Computed values

Compound & Symmetry & Theory & Remark & Result \\
\hline
LaSc4Zn5 & P4/mmm & r2SCAN meta-GGA & - & ⟨V$_{Bader}$⟩(La) 24.6 Å³; ⟨V$_{Bader}$⟩(Sc) 12.4 Å³; ⟨V$_{Bader}$⟩(Zn) 24.8 Å³ \\
O$_{24}$P$_{6}$Ta$_{3}$V & No. 1 & r2SCAN+U shifted to the HSE06 gap & - & lowest photon energy with direct absorption coefficient α$_{dir}$ ≥ 1 μm⁻¹ 3.97 eV; computed onset–gap separation (E$_{onset}$ − E$_{gap}$) 0.57 eV; lowest photon energy with direct absorption coefficient α$_{dir}$ ≥ 10 μm⁻¹ 6.02 eV; absorption coefficient at 589 nm from direct transitions 0.00 per μm; η$_{max}$ of an ideal 0.5 μm thick solar cell (direct transitions only) 0.1 % \\
Ba$_{2}$GaZn & No. 11 & r2SCAN meta-GGA & - & worst-axis resistivity scaling figure of merit ρ$_{0}$ × λ 55.8 ×10⁻¹⁶ Ω m²; spin polarisation of the current 6 % \\
C10H10N2O2 & P21/c & HSE06 hybrid DFT & - & computed band-gap energy 2.90 eV \\
Cu$_{3}$Pd$_{4}$Si & No. 139 & r2SCAN meta-GGA & - & formation enthalpy -0.32 eV atom⁻¹ \\
PbCd2MnCl8 & P2/m & r2SCAN+U+rVV10 shifted to the HSE06 gap & - & lowest photon energy with direct absorption coefficient α$_{dir}$ ≥ 1 μm⁻¹ 4.45 eV; computed onset–gap separation (E$_{onset}$ − E$_{gap}$) 0.40 eV; lowest photon energy with direct absorption coefficient α$_{dir}$ ≥ 10 μm⁻¹ 4.66 eV; absorption coefficient at 589 nm from direct transitions 0.00 per μm; η$_{max}$ of an ideal 0.5 μm thick solar cell (direct transitions only) 0.0 % \\
C10H10Cl2N2O8 & P21/c & r2SCAN+rVV10 & - & m*$_{h}$,a 3.0 m₀ \\
AgCl$_{6}$Cs$_{2}$In double perovskite & No. 225 & r2SCAN+rVV10 & - & max. NQR freq. (Cl) 13.9 MHz \\
Bi$_{5}$O$_{12}$Sb$_{2}$ & No. 12 & r2SCAN meta-GGA & - & formation enthalpy -1.29 eV atom⁻¹ \\
AlIrSc$_{4}$Zn$_{2}$ & No. 166 & r2SCAN meta-GGA & - & average net Bader charge per Sc atom 1.48 e; average net Bader charge per Ir atom -2.61 e; average net Bader charge per Zn atom -1.04 e; average net Bader charge per Al atom -1.22 e \\
Sr2PdPtN & P4/mmm & r2SCAN meta-GGA & metallic, and in good metals electrons carry most of the heat & Pugh ratio (K/G) 2.04; longitudinal speed of sound 4.09 km s⁻¹; sound velocity v$_{T}$ (shear mode) 2.23 km s⁻¹; Debye sound velocity v$_{D}$ 2.49 km s⁻¹; Θ$_{D}$ 265 K; lower limit of lattice thermal conductivity 0.61 W/mK \\
AgBaCuSb$_{2}$ & No. 119 & r2SCAN+rVV10 & - & formation enthalpy -0.51 eV atom⁻¹ \\